| Crystal | Space group | Functional | Result |
|---|---|---|---|
| monoclinic BaAlSbSe4 | P21/m | r2SCAN+rVV10 | bulk modulus K 22 GPa |
| monoclinic In2Ga5 | C2/m | r²SCAN | free-carrier plasma energy without interband screening 7.35 eV; unscreened plasma energy (minimum over polarisation directions) 6.37 eV; position of the lowest plasmon resonance 12.75 eV; localized surface plasmon resonance quality factor −ε_1/ε_2 at 633 nm 1.2; solar absorptivity of the opaque material 17 %; daylight transmission at 10 nm thickness 10 % |